First-principles data

tetragonal Ta (P42/mnm), one sulfur atom captured by a single vacancy, most stable of the inequivalent Ta sites, vacancies equilibrated, in 1 bar of S2, assuming no compound precipitates
functional: RPBE on rescaled r2SCAN geometries
remark: not checked against measurements; beyond the dilute limit, so only a formal value
log10 of the solubility in S atoms per host atom (100 °C): 4.5
log10 of the solubility in S atoms per host atom (400 °C): 0.1
log10 of the solubility in S atoms per host atom (800 °C): -1.9

cubic AlSc (Pm-3m), interstitial S (S(i)), in equilibrium with H2S and H2 at 1 bar each, compound phases excluded
functional: RPBE on rescaled r2SCAN geometries
remark: not checked against measurements
log10 of the solubility in S atoms per host atom (100 °C): -3.5
log10 of the solubility in S atoms per host atom (400 °C): -3.1
log10 of the solubility in S atoms per host atom (800 °C): -2.8

orthorhombic MoN (Pnma), interstitial S (S(i)), S on the N site with the host atom pushed off it, p(H2S) = p(H2) = 1 bar, assuming no compound formation
functional: DFT (r2SCAN)
remark: not checked against measurements; the defect's cell may have distorted, which slightly raises its energy; the small cell strains the interstitial, raising its energy
log10 of the solubility in S atoms per host atom (100 °C): -60.1
log10 of the solubility in S atoms per host atom (400 °C): -34.5
log10 of the solubility in S atoms per host atom (800 °C): -22.4